MgScNS (P4/mmm) by DFT (r2SCAN) → electron band mass 0.38 m0
ordered In0.6Ga0.4N (R3m) by hybrid DFT (HSE06) → electron band mass 0.10 m0
Sr5CdO6 (C2/m) by DFT-PBEsol → electron band mass 0.35 m0
LuMoN3 (Cmcm) by DFT (r2SCAN) → electron band mass 0.85 m0
Ga5N3O3 (Pmm2) by DFT (r2SCAN) → electron band mass 0.24 m0
Cs2AsCl5 (I4mm) by DFT-PBEsol → electron band mass 1.59 m0
CsMg4PAs2 (P4/mmm) by vdW-DF3-opt1 → electron band mass 0.34 m0
Ca2ZnTe3 (P-3m1) by r2SCAN+D4 → electron band mass 0.37 m0
ZrTeHBr (R3m) by rVV10 → electron band mass 0.78 m0
KAgB2O4 (Cm) by DFT (r2SCAN) → electron band mass 0.76 m0
BaBiAsO6 (P312) by r2SCAN+D3(BJ)-ATM → electron band mass 0.50 m0
In4AlSb5 (R3m) by HISS → electron band mass 0.05 m0
KGeAs (R3m) by DFT (r2SCAN) → electron band mass 0.10 m0
Zn5S2SeTe2 (R3m) by DFT (r2SCAN) → electron band mass 0.15 m0
Ba2FeSbO6 (Fm-3m) by r2SCAN-L (remark: not the ground state) → electron band mass 0.59 m0
AsSCl (P63mc) by r2SCAN+D3(BJ) → electron band mass 0.51 m0